Relaxed structures from a DFT study of the reaction CH3* → CH2* + H* (decomposition of an adsorbed fragment; the group's H moves to a surface Ge atom that is bonded to its site, and its C atom bonds to a surface Ge atom that is bonded to its site) at neighbouring atoms of two dimers in one row (Ge-CH3 and Ge-H) on otherwise clean Ge(001)-2×1

They can include metastable forms and reference structures, such as a clean host or a free molecule. Learned potentials proposed many of the starting structures, and made any amorphous part.

A slab (CGe112H36), relaxed in r2SCAN+rVV10 with the first 64 atoms held:
149
Lattice="16.001 0 0 0 16.001 0 0 0 25" pbc="T T F"
H 2 0.829 6
H 6 0.829 6
H 10.001 0.829 6
H 14.001 0.829 6
H 2 3.171 6
H 6 3.171 6
H 10.001 3.171 6
H 14.001 3.171 6
H 2 4.829 6
H 6 4.829 6
H 10.001 4.829 6
H 14.001 4.829 6
H 2 7.171 6
H 6 7.171 6
H 10.001 7.171 6
H 14.001 7.171 6
H 2 8.83 6
H 6 8.83 6
H 10.001 8.83 6
H 14.001 8.83 6
H 2 11.172 6
H 6 11.172 6
H 10.001 11.172 6
H 14.001 11.172 6
H 2 12.83 6
H 6 12.83 6
H 10.001 12.83 6
H 14.001 12.83 6
H 2 15.172 6
H 6 15.172 6
H 10.001 15.172 6
H 14.001 15.172 6
Ge 2 2 7
Ge 6 2 7
Ge 10.001 2 7
Ge 14.001 2 7
Ge 2 6 7
Ge 6 6 7
Ge 10.001 6 7
Ge 14.001 6 7
Ge 2 10.001 7
Ge 6 10.001 7
Ge 10.001 10.001 7
Ge 14.001 10.001 7
Ge 2 14.001 7
Ge 6 14.001 7
Ge 10.001 14.001 7
Ge 14.001 14.001 7
Ge 0 2 8.414
Ge 4 2 8.414
Ge 8.001 2 8.414
Ge 12.001 2 8.414
Ge 0 6 8.414
Ge 4 6 8.414
Ge 8.001 6 8.414
Ge 12.001 6 8.414
Ge 0 10.001 8.414
Ge 4 10.001 8.414
Ge 8.001 10.001 8.414
Ge 12.001 10.001 8.414
Ge 0 14.001 8.414
Ge 4 14.001 8.414
Ge 8.001 14.001 8.414
Ge 12.001 14.001 8.414
Ge 4.055 0.002 9.817
Ge 7.981 -0.001 9.82
Ge 12.063 0 9.821
Ge 15.987 0.002 9.821
Ge 4.017 4.001 9.829
Ge 7.942 4 9.828
Ge 12.011 3.996 9.826
Ge 15.935 4.001 9.824
Ge 4.066 7.998 9.822
Ge 7.993 8.005 9.834
Ge 12.061 8.002 9.826
Ge 15.99 7.999 9.824
Ge 4.014 12 9.824
Ge 7.942 12 9.82
Ge 12.02 12.001 9.82
Ge 15.939 12 9.822
Ge 2.028 0.003 11.143
Ge 10.027 0.009 11.138
Ge 1.966 4.003 11.143
Ge 2.036 7.999 11.143
Ge 1.968 11.999 11.144
Ge 9.979 11.98 11.136
Ge 9.972 4.01 11.154
Ge 10.042 7.991 11.166
Ge 6.019 0.015 11.316
Ge 14.031 0.009 11.324
Ge 5.975 4.016 11.336
Ge 13.967 4.005 11.33
Ge 6.027 7.988 11.33
Ge 14.032 7.989 11.323
Ge 5.975 11.991 11.324
Ge 13.972 11.994 11.329
Ge 1.996 2.002 12.533
Ge 10.004 1.995 12.539
Ge 1.999 6.001 12.538
Ge 1.997 9.999 12.534
Ge 9.97 10.01 12.546
Ge 1.995 14.002 12.528
Ge 9.997 13.991 12.496
Ge 9.971 5.992 12.551
Ge 5.991 2.008 12.787
Ge 13.996 2.004 12.79
Ge 6.03 6.004 12.819
Ge 13.978 5.998 12.799
Ge 5.99 9.992 12.784
Ge 13.999 9.987 12.783
Ge 5.959 14.009 12.756
Ge 14.012 14.007 12.773
Ge 3.907 1.879 14.127
Ge 11.911 1.89 14.135
Ge 0.081 2.132 14.128
Ge 8.072 2.175 14.13
Ge 0.075 5.867 14.124
Ge 8.127 5.958 14.144
Ge 3.92 6.134 14.126
Ge 11.89 6.146 14.137
Ge 11.916 9.791 14.12
Ge 3.91 9.866 14.129
Ge 8.081 9.921 14.099
Ge 0.082 10.121 14.122
Ge 0.086 13.873 14.124
Ge 8.059 14.006 14.053
Ge 3.899 14.134 14.13
Ge 11.914 14.152 14.085
Ge 0.981 0.003 14.913
Ge 9.011 0.076 14.927
Ge 3.011 4.011 14.914
Ge 10.989 4.02 14.909
Ge 0.979 7.992 14.916
Ge 3.01 11.996 14.909
Ge 11.202 11.972 14.888
Ge 8.729 11.983 15.258
Ge 8.797 7.966 15.409
Ge 3.373 0.007 15.742
Ge 11.403 -0.001 15.736
Ge 0.619 4.002 15.74
Ge 8.61 4.044 15.718
Ge 3.369 7.997 15.742
Ge 0.617 11.996 15.733
Ge 11.352 7.984 15.779
H 8.402 12.049 16.76
H 6.82 7.985 17.04
C 7.903 7.997 17.168
H 8.205 7.118 17.739
H 8.193 8.894 17.716

A slab (CGe112H36), relaxed in r2SCAN+rVV10 with the first 64 atoms held:
149
Lattice="16.001 0 0 0 16.001 0 0 0 25" pbc="T T F"
H 2 0.829 6
H 6 0.829 6
H 10.001 0.829 6
H 14.001 0.829 6
H 2 3.171 6
H 6 3.171 6
H 10.001 3.171 6
H 14.001 3.171 6
H 2 4.829 6
H 6 4.829 6
H 10.001 4.829 6
H 14.001 4.829 6
H 2 7.171 6
H 6 7.171 6
H 10.001 7.171 6
H 14.001 7.171 6
H 2 8.83 6
H 6 8.83 6
H 10.001 8.83 6
H 14.001 8.83 6
H 2 11.172 6
H 6 11.172 6
H 10.001 11.172 6
H 14.001 11.172 6
H 2 12.83 6
H 6 12.83 6
H 10.001 12.83 6
H 14.001 12.83 6
H 2 15.172 6
H 6 15.172 6
H 10.001 15.172 6
H 14.001 15.172 6
Ge 2 2 7
Ge 6 2 7
Ge 10.001 2 7
Ge 14.001 2 7
Ge 2 6 7
Ge 6 6 7
Ge 10.001 6 7
Ge 14.001 6 7
Ge 2 10.001 7
Ge 6 10.001 7
Ge 10.001 10.001 7
Ge 14.001 10.001 7
Ge 2 14.001 7
Ge 6 14.001 7
Ge 10.001 14.001 7
Ge 14.001 14.001 7
Ge 0 2 8.414
Ge 4 2 8.414
Ge 8.001 2 8.414
Ge 12.001 2 8.414
Ge 0 6 8.414
Ge 4 6 8.414
Ge 8.001 6 8.414
Ge 12.001 6 8.414
Ge 0 10.001 8.414
Ge 4 10.001 8.414
Ge 8.001 10.001 8.414
Ge 12.001 10.001 8.414
Ge 0 14.001 8.414
Ge 4 14.001 8.414
Ge 8.001 14.001 8.414
Ge 12.001 14.001 8.414
Ge 7.942 0.001 9.829
Ge 12.01 0.004 9.826
Ge 15.935 0 9.825
Ge 4.055 3.997 9.817
Ge 7.982 4.002 9.821
Ge 12.062 4.001 9.822
Ge 15.987 3.999 9.821
Ge 4.014 8.001 9.824
Ge 7.942 8.002 9.821
Ge 12.021 7.999 9.82
Ge 15.94 8.001 9.822
Ge 4.065 12.003 9.821
Ge 7.993 11.997 9.833
Ge 12.059 11.999 9.827
Ge 15.99 12.003 9.824
Ge 4.017 15.999 9.829
Ge 2.029 3.999 11.142
Ge 10.028 3.995 11.14
Ge 1.969 8.003 11.145
Ge 9.979 8.02 11.135
Ge 2.035 12.006 11.143
Ge 1.966 15.999 11.143
Ge 10.04 12.011 11.166
Ge 9.972 15.991 11.155
Ge 6.019 3.985 11.316
Ge 14.032 3.991 11.323
Ge 5.975 8.011 11.325
Ge 13.973 8.007 11.327
Ge 6.026 12.012 11.328
Ge 14.031 12.011 11.322
Ge 5.975 15.985 11.337
Ge 13.966 15.997 11.33
Ge 1.996 2 12.53
Ge 10.004 2.006 12.537
Ge 1.995 6 12.53
Ge 9.998 6.013 12.504
Ge 1.997 10.005 12.531
Ge 9.973 9.988 12.544
Ge 1.997 14.003 12.541
Ge 9.969 14.01 12.555
Ge 5.991 1.993 12.787
Ge 13.996 1.996 12.791
Ge 5.962 5.992 12.754
Ge 14.013 5.994 12.771
Ge 5.99 10.011 12.785
Ge 14 10.013 12.781
Ge 6.025 13.996 12.818
Ge 13.975 14.002 12.797
Ge 8.073 1.826 14.128
Ge 0.083 1.865 14.127
Ge 3.905 2.12 14.125
Ge 11.909 2.111 14.134
Ge 3.903 5.866 14.13
Ge 11.92 5.851 14.09
Ge 8.056 6.006 14.06
Ge 0.085 6.124 14.125
Ge 0.082 9.878 14.12
Ge 3.908 10.136 14.128
Ge 8.082 10.059 14.094
Ge 11.917 10.202 14.118
Ge 3.92 13.864 14.129
Ge 11.889 13.853 14.139
Ge 0.071 14.13 14.124
Ge 8.121 14.051 14.146
Ge 9.006 3.929 14.921
Ge 0.981 3.993 14.915
Ge 3.01 8.003 14.906
Ge 11.195 8.026 14.885
Ge 0.977 12.006 14.915
Ge 3.009 15.988 14.913
Ge 10.988 15.981 14.906
Ge 8.721 8.018 15.298
Ge 8.807 12.027 15.37
Ge 3.374 3.991 15.741
Ge 11.398 4.001 15.734
Ge 0.618 8.002 15.73
Ge 3.368 12.002 15.746
Ge 0.618 15.996 15.739
Ge 8.61 15.959 15.722
Ge 11.354 12.012 15.786
H 8.094 11.989 16.741
C 8.264 7.965 17.209
H 7.179 7.952 17.314
H 8.683 7.07 17.667
H 8.662 8.851 17.702

A slab (CGe112H38), relaxed in r2SCAN+rVV10 with the first 64 atoms held:
151
Lattice="16.001 0 0 0 16.001 0 0 0 25" pbc="T T F"
H 2 0.829 6
H 6 0.829 6
H 10.001 0.829 6
H 14.001 0.829 6
H 2 3.171 6
H 6 3.171 6
H 10.001 3.171 6
H 14.001 3.171 6
H 2 4.829 6
H 6 4.829 6
H 10.001 4.829 6
H 14.001 4.829 6
H 2 7.171 6
H 6 7.171 6
H 10.001 7.171 6
H 14.001 7.171 6
H 2 8.83 6
H 6 8.83 6
H 10.001 8.83 6
H 14.001 8.83 6
H 2 11.172 6
H 6 11.172 6
H 10.001 11.172 6
H 14.001 11.172 6
H 2 12.83 6
H 6 12.83 6
H 10.001 12.83 6
H 14.001 12.83 6
H 2 15.172 6
H 6 15.172 6
H 10.001 15.172 6
H 14.001 15.172 6
Ge 2 2 7
Ge 6 2 7
Ge 10.001 2 7
Ge 14.001 2 7
Ge 2 6 7
Ge 6 6 7
Ge 10.001 6 7
Ge 14.001 6 7
Ge 2 10.001 7
Ge 6 10.001 7
Ge 10.001 10.001 7
Ge 14.001 10.001 7
Ge 2 14.001 7
Ge 6 14.001 7
Ge 10.001 14.001 7
Ge 14.001 14.001 7
Ge 0 2 8.414
Ge 4 2 8.414
Ge 8.001 2 8.414
Ge 12.001 2 8.414
Ge 0 6 8.414
Ge 4 6 8.414
Ge 8.001 6 8.414
Ge 12.001 6 8.414
Ge 0 10.001 8.414
Ge 4 10.001 8.414
Ge 8.001 10.001 8.414
Ge 12.001 10.001 8.414
Ge 0 14.001 8.414
Ge 4 14.001 8.414
Ge 8.001 14.001 8.414
Ge 12.001 14.001 8.414
Ge 4.02 -0.001 9.828
Ge 7.943 0.001 9.825
Ge 12.014 0.003 9.822
Ge 15.942 0.001 9.822
Ge 4.059 3.999 9.821
Ge 7.986 3.997 9.821
Ge 12.058 3.999 9.825
Ge 15.981 4.001 9.828
Ge 4.016 8.001 9.827
Ge 7.953 8 9.823
Ge 12.02 7.998 9.82
Ge 15.94 8 9.824
Ge 4.061 12.002 9.823
Ge 7.981 12.003 9.82
Ge 12.048 12 9.823
Ge 15.985 12.001 9.827
Ge 1.971 0.001 11.144
Ge 9.976 -0.001 11.148
Ge 2.029 4.003 11.143
Ge 10.024 4.004 11.146
Ge 1.97 8.003 11.146
Ge 9.984 8.004 11.144
Ge 2.031 12.005 11.146
Ge 10.017 11.999 11.144
Ge 13.973 0.007 11.322
Ge 6.028 3.992 11.32
Ge 14.023 4.007 11.336
Ge 5.983 8.006 11.322
Ge 13.975 7.995 11.329
Ge 6.027 12.007 11.328
Ge 14.018 11.996 11.322
Ge 5.978 15.993 11.336
Ge 1.999 2.003 12.531
Ge 10.003 2.002 12.538
Ge 1.998 6.002 12.537
Ge 10.038 5.998 12.516
Ge 1.999 10.004 12.535
Ge 9.999 10.001 12.509
Ge 2 14.005 12.538
Ge 9.964 14.005 12.516
Ge 5.998 1.998 12.792
Ge 14.002 2.001 12.793
Ge 5.989 5.997 12.768
Ge 13.983 6.001 12.806
Ge 6.001 10.002 12.785
Ge 14.001 10 12.785
Ge 6.018 13.999 12.807
Ge 14.013 14.003 12.771
Ge 0.089 1.87 14.129
Ge 8.083 1.854 14.137
Ge 3.909 2.124 14.126
Ge 11.918 2.143 14.14
Ge 3.916 5.866 14.13
Ge 11.879 5.911 14.125
Ge 8.095 6.031 14.066
Ge 0.081 6.128 14.127
Ge 0.084 9.868 14.13
Ge 8.119 9.995 14.069
Ge 11.883 9.996 14.065
Ge 3.915 10.131 14.128
Ge 3.92 13.866 14.129
Ge 11.905 13.976 14.068
Ge 0.086 14.128 14.133
Ge 8.123 14.091 14.125
Ge 10.957 0.047 14.936
Ge 0.984 4.001 14.917
Ge 9.039 3.954 14.927
Ge 3.017 7.998 14.911
Ge 0.982 11.997 14.919
Ge 3.014 15.993 14.915
Ge 11.274 7.976 15.307
Ge 8.717 12.022 15.31
Ge 11.211 11.989 15.328
Ge 8.778 8.008 15.358
Ge 0.622 0 15.744
Ge 3.378 3.994 15.742
Ge 11.42 4.027 15.738
Ge 0.627 7.995 15.739
Ge 3.375 12 15.743
Ge 8.577 15.974 15.74
H 11.777 8.017 16.763
H 8.223 11.989 16.768
H 11.774 12.015 16.759
H 6.995 7.968 17.187
C 8.085 7.979 17.197
H 8.453 7.089 17.708
H 8.432 8.867 17.727

A slab (CGe112H36), relaxed in r2SCAN+rVV10 with the first 64 atoms held:
149
Lattice="16.001 0 0 0 16.001 0 0 0 25" pbc="T T F"
H 2 0.829 6
H 6 0.829 6
H 10.001 0.829 6
H 14.001 0.829 6
H 2 3.171 6
H 6 3.171 6
H 10.001 3.171 6
H 14.001 3.171 6
H 2 4.829 6
H 6 4.829 6
H 10.001 4.829 6
H 14.001 4.829 6
H 2 7.171 6
H 6 7.171 6
H 10.001 7.171 6
H 14.001 7.171 6
H 2 8.83 6
H 6 8.83 6
H 10.001 8.83 6
H 14.001 8.83 6
H 2 11.172 6
H 6 11.172 6
H 10.001 11.172 6
H 14.001 11.172 6
H 2 12.83 6
H 6 12.83 6
H 10.001 12.83 6
H 14.001 12.83 6
H 2 15.172 6
H 6 15.172 6
H 10.001 15.172 6
H 14.001 15.172 6
Ge 2 2 7
Ge 6 2 7
Ge 10.001 2 7
Ge 14.001 2 7
Ge 2 6 7
Ge 6 6 7
Ge 10.001 6 7
Ge 14.001 6 7
Ge 2 10.001 7
Ge 6 10.001 7
Ge 10.001 10.001 7
Ge 14.001 10.001 7
Ge 2 14.001 7
Ge 6 14.001 7
Ge 10.001 14.001 7
Ge 14.001 14.001 7
Ge 0 2 8.414
Ge 4 2 8.414
Ge 8.001 2 8.414
Ge 12.001 2 8.414
Ge 0 6 8.414
Ge 4 6 8.414
Ge 8.001 6 8.414
Ge 12.001 6 8.414
Ge 0 10.001 8.414
Ge 4 10.001 8.414
Ge 8.001 10.001 8.414
Ge 12.001 10.001 8.414
Ge 0 14.001 8.414
Ge 4 14.001 8.414
Ge 8.001 14.001 8.414
Ge 12.001 14.001 8.414
Ge 7.942 0.001 9.829
Ge 12.01 0.004 9.826
Ge 15.935 -0.001 9.825
Ge 4.055 3.997 9.817
Ge 7.982 4.002 9.821
Ge 12.06 4 9.822
Ge 15.986 3.999 9.821
Ge 4.014 8.001 9.824
Ge 7.944 8.002 9.821
Ge 12.022 7.999 9.819
Ge 15.94 8.001 9.822
Ge 4.065 12.003 9.821
Ge 7.993 11.999 9.832
Ge 12.057 11.999 9.827
Ge 15.99 12.003 9.824
Ge 4.017 15.999 9.829
Ge 2.028 3.998 11.142
Ge 10.026 3.997 11.141
Ge 1.969 8.001 11.144
Ge 9.981 8.018 11.136
Ge 2.035 12.004 11.143
Ge 1.966 15.998 11.144
Ge 10.038 12.012 11.167
Ge 9.973 15.996 11.156
Ge 6.019 3.986 11.316
Ge 14.03 3.991 11.323
Ge 5.976 8.01 11.325
Ge 13.973 8.006 11.328
Ge 6.026 12.013 11.327
Ge 14.031 12.011 11.321
Ge 5.975 15.987 11.337
Ge 13.965 15.998 11.33
Ge 1.995 1.999 12.53
Ge 10.001 2.011 12.538
Ge 1.996 5.998 12.53
Ge 9.999 6.013 12.505
Ge 1.998 10.002 12.531
Ge 9.975 9.987 12.542
Ge 1.997 14.001 12.54
Ge 9.968 14.014 12.554
Ge 5.991 1.994 12.788
Ge 13.993 1.996 12.792
Ge 5.964 5.991 12.756
Ge 14.011 5.993 12.772
Ge 5.99 10.012 12.783
Ge 14 10.013 12.78
Ge 6.025 13.997 12.816
Ge 13.976 14.001 12.796
Ge 8.073 1.827 14.131
Ge 0.082 1.867 14.126
Ge 3.905 2.124 14.125
Ge 11.906 2.111 14.134
Ge 11.918 5.85 14.092
Ge 3.903 5.869 14.129
Ge 8.058 6.004 14.061
Ge 0.085 6.126 14.124
Ge 0.082 9.877 14.12
Ge 3.91 10.137 14.129
Ge 8.084 10.056 14.092
Ge 11.917 10.199 14.116
Ge 3.92 13.868 14.128
Ge 11.889 13.852 14.138
Ge 0.072 14.131 14.124
Ge 8.121 14.053 14.146
Ge 9.004 3.928 14.93
Ge 0.981 3.995 14.914
Ge 3.011 8.006 14.908
Ge 11.194 8.025 14.886
Ge 0.979 12.006 14.912
Ge 3.01 15.992 14.913
Ge 10.987 15.979 14.905
Ge 8.721 8.016 15.298
Ge 8.804 12.026 15.366
Ge 3.374 3.994 15.742
Ge 11.398 4 15.738
Ge 0.618 8.003 15.731
Ge 3.369 12.005 15.744
Ge 0.619 15.997 15.739
Ge 8.609 15.958 15.724
Ge 11.351 12.011 15.78
H 8.091 11.988 16.738
C 8.272 7.963 17.211
H 7.189 7.908 17.32
H 8.729 7.09 17.676
H 8.637 8.869 17.693

A slab (CGe112H38), relaxed in r2SCAN+rVV10 with the first 64 atoms held:
151
Lattice="16.001 0 0 0 16.001 0 0 0 25" pbc="T T F"
H 2 0.829 6
H 6 0.829 6
H 10.001 0.829 6
H 14.001 0.829 6
H 2 3.171 6
H 6 3.171 6
H 10.001 3.171 6
H 14.001 3.171 6
H 2 4.829 6
H 6 4.829 6
H 10.001 4.829 6
H 14.001 4.829 6
H 2 7.171 6
H 6 7.171 6
H 10.001 7.171 6
H 14.001 7.171 6
H 2 8.83 6
H 6 8.83 6
H 10.001 8.83 6
H 14.001 8.83 6
H 2 11.172 6
H 6 11.172 6
H 10.001 11.172 6
H 14.001 11.172 6
H 2 12.83 6
H 6 12.83 6
H 10.001 12.83 6
H 14.001 12.83 6
H 2 15.172 6
H 6 15.172 6
H 10.001 15.172 6
H 14.001 15.172 6
Ge 2 2 7
Ge 6 2 7
Ge 10.001 2 7
Ge 14.001 2 7
Ge 2 6 7
Ge 6 6 7
Ge 10.001 6 7
Ge 14.001 6 7
Ge 2 10.001 7
Ge 6 10.001 7
Ge 10.001 10.001 7
Ge 14.001 10.001 7
Ge 2 14.001 7
Ge 6 14.001 7
Ge 10.001 14.001 7
Ge 14.001 14.001 7
Ge 0 2 8.414
Ge 4 2 8.414
Ge 8.001 2 8.414
Ge 12.001 2 8.414
Ge 0 6 8.414
Ge 4 6 8.414
Ge 8.001 6 8.414
Ge 12.001 6 8.414
Ge 0 10.001 8.414
Ge 4 10.001 8.414
Ge 8.001 10.001 8.414
Ge 12.001 10.001 8.414
Ge 0 14.001 8.414
Ge 4 14.001 8.414
Ge 8.001 14.001 8.414
Ge 12.001 14.001 8.414
Ge 4.02 -0.001 9.828
Ge 7.941 0.001 9.825
Ge 12.015 0.003 9.822
Ge 15.942 0.001 9.822
Ge 4.056 3.997 9.817
Ge 7.995 3.999 9.826
Ge 12.052 4.001 9.829
Ge 15.985 3.999 9.824
Ge 4.016 8.001 9.826
Ge 7.949 8.001 9.822
Ge 12.026 7.999 9.819
Ge 15.941 8 9.822
Ge 4.058 12.004 9.82
Ge 7.989 12.001 9.825
Ge 12.041 11.998 9.828
Ge 15.988 12.003 9.823
Ge 1.971 0.001 11.143
Ge 9.975 -0.001 11.146
Ge 2.03 4.002 11.143
Ge 1.969 8.002 11.146
Ge 9.986 8.004 11.134
Ge 2.03 12.004 11.146
Ge 10.027 4.027 11.172
Ge 10.017 11.976 11.171
Ge 13.973 0.007 11.323
Ge 6.024 3.986 11.31
Ge 14.027 4 11.325
Ge 5.981 8.005 11.324
Ge 13.979 7.994 11.329
Ge 6.022 12.014 11.316
Ge 14.022 12.002 11.311
Ge 5.978 15.993 11.337
Ge 2 2.002 12.53
Ge 10.005 2.005 12.54
Ge 1.998 6.001 12.536
Ge 10.041 6.036 12.547
Ge 1.998 10.004 12.535
Ge 10.003 9.963 12.541
Ge 2 14.005 12.537
Ge 9.964 14.003 12.516
Ge 5.997 1.999 12.791
Ge 14.006 2.001 12.793
Ge 5.981 5.984 12.755
Ge 13.99 5.985 12.79
Ge 5.991 10.017 12.768
Ge 14.008 10.013 12.77
Ge 6.016 13.998 12.805
Ge 14.015 14.002 12.77
Ge 8.083 1.847 14.139
Ge 0.091 1.87 14.13
Ge 3.909 2.125 14.127
Ge 11.92 2.141 14.141
Ge 3.916 5.866 14.126
Ge 11.907 5.92 14.124
Ge 8.077 6.016 14.055
Ge 0.079 6.126 14.122
Ge 0.082 9.87 14.126
Ge 8.092 10.006 14.06
Ge 11.91 9.991 14.067
Ge 3.915 10.133 14.124
Ge 3.919 13.866 14.128
Ge 11.905 13.977 14.067
Ge 0.087 14.128 14.132
Ge 8.123 14.09 14.124
Ge 10.959 0.046 14.941
Ge 9.039 3.943 14.93
Ge 0.985 4.002 14.915
Ge 3.02 7.999 14.907
Ge 0.983 11.996 14.917
Ge 3.015 15.993 14.915
Ge 8.718 12.023 15.309
Ge 11.214 11.987 15.321
Ge 11.725 7.979 15.435
Ge 8.319 8.01 15.45
Ge 0.623 0 15.744
Ge 3.378 3.997 15.741
Ge 11.418 4.029 15.729
Ge 0.624 7.996 15.735
Ge 3.375 11.999 15.742
Ge 8.577 15.97 15.745
C 10.023 8.005 16.441
H 7.177 7.984 16.485
H 12.857 8.006 16.484
H 8.226 11.979 16.768
H 11.766 12.012 16.758
H 10.019 7.129 17.097
H 10.024 8.894 17.079

A slab (CGe112H36), relaxed in r2SCAN+rVV10 with the first 64 atoms held:
149
Lattice="16.001 0 0 0 16.001 0 0 0 25" pbc="T T F"
H 2 0.829 6
H 6 0.829 6
H 10.001 0.829 6
H 14.001 0.829 6
H 2 3.171 6
H 6 3.171 6
H 10.001 3.171 6
H 14.001 3.171 6
H 2 4.829 6
H 6 4.829 6
H 10.001 4.829 6
H 14.001 4.829 6
H 2 7.171 6
H 6 7.171 6
H 10.001 7.171 6
H 14.001 7.171 6
H 2 8.83 6
H 6 8.83 6
H 10.001 8.83 6
H 14.001 8.83 6
H 2 11.172 6
H 6 11.172 6
H 10.001 11.172 6
H 14.001 11.172 6
H 2 12.83 6
H 6 12.83 6
H 10.001 12.83 6
H 14.001 12.83 6
H 2 15.172 6
H 6 15.172 6
H 10.001 15.172 6
H 14.001 15.172 6
Ge 2 2 7
Ge 6 2 7
Ge 10.001 2 7
Ge 14.001 2 7
Ge 2 6 7
Ge 6 6 7
Ge 10.001 6 7
Ge 14.001 6 7
Ge 2 10.001 7
Ge 6 10.001 7
Ge 10.001 10.001 7
Ge 14.001 10.001 7
Ge 2 14.001 7
Ge 6 14.001 7
Ge 10.001 14.001 7
Ge 14.001 14.001 7
Ge 0 2 8.414
Ge 4 2 8.414
Ge 8.001 2 8.414
Ge 12.001 2 8.414
Ge 0 6 8.414
Ge 4 6 8.414
Ge 8.001 6 8.414
Ge 12.001 6 8.414
Ge 0 10.001 8.414
Ge 4 10.001 8.414
Ge 8.001 10.001 8.414
Ge 12.001 10.001 8.414
Ge 0 14.001 8.414
Ge 4 14.001 8.414
Ge 8.001 14.001 8.414
Ge 12.001 14.001 8.414
Ge 4.019 0 9.826
Ge 7.943 0 9.825
Ge 12.015 0.002 9.822
Ge 15.942 0.001 9.821
Ge 4.056 3.997 9.817
Ge 7.994 4 9.826
Ge 12.053 4.002 9.83
Ge 15.986 3.999 9.823
Ge 4.016 8 9.825
Ge 7.949 8.001 9.824
Ge 12.021 7.999 9.824
Ge 15.942 7.999 9.822
Ge 4.058 12.004 9.818
Ge 7.989 12 9.826
Ge 12.043 11.997 9.829
Ge 15.989 12.003 9.821
Ge 1.971 0.002 11.142
Ge 2.03 4.003 11.143
Ge 1.97 8.002 11.145
Ge 9.982 7.999 11.148
Ge 2.031 12.004 11.145
Ge 9.978 15.999 11.148
Ge 10.025 4.023 11.172
Ge 10.018 11.979 11.173
Ge 13.974 0.008 11.322
Ge 6.023 3.987 11.31
Ge 14.029 3.999 11.323
Ge 5.978 8.003 11.324
Ge 13.978 7.992 11.329
Ge 6.022 12.016 11.315
Ge 14.024 12.003 11.31
Ge 5.976 15.996 11.334
Ge 1.999 2.002 12.53
Ge 10.001 2.003 12.538
Ge 1.999 6.002 12.536
Ge 2 10.003 12.533
Ge 2 14.005 12.535
Ge 9.954 13.998 12.525
Ge 10.046 6.03 12.56
Ge 10 9.968 12.556
Ge 5.997 2 12.79
Ge 14.003 2.001 12.791
Ge 5.98 5.982 12.757
Ge 13.993 5.984 12.789
Ge 5.986 10.017 12.763
Ge 14.016 10.013 12.766
Ge 6.013 14.002 12.802
Ge 14.017 14.003 12.768
Ge 8.083 1.849 14.134
Ge 0.089 1.871 14.127
Ge 3.909 2.126 14.126
Ge 11.917 2.14 14.136
Ge 3.916 5.863 14.126
Ge 11.912 5.909 14.129
Ge 8.063 6.009 14.075
Ge 0.081 6.127 14.122
Ge 0.086 9.868 14.124
Ge 8.069 10.014 14.076
Ge 11.924 9.994 14.072
Ge 3.915 10.132 14.121
Ge 3.918 13.868 14.126
Ge 11.913 13.963 14.074
Ge 0.087 14.13 14.129
Ge 8.109 14.102 14.127
Ge 10.965 0.04 14.928
Ge 9.034 3.944 14.934
Ge 0.985 4.002 14.913
Ge 3.027 7.998 14.908
Ge 0.983 11.997 14.912
Ge 3.013 15.994 14.913
Ge 8.7 12.033 15.31
Ge 11.737 7.973 15.427
Ge 11.218 11.983 15.355
Ge 8.299 8.009 15.46
Ge 0.622 0.001 15.742
Ge 3.378 3.996 15.741
Ge 11.416 4.021 15.731
Ge 0.628 7.995 15.735
Ge 3.375 11.999 15.739
Ge 8.582 15.978 15.743
C 10.018 8.007 16.43
H 12.867 8.002 16.483
H 8.194 11.992 16.764
H 10.028 7.133 17.088
H 10.037 8.901 17.062
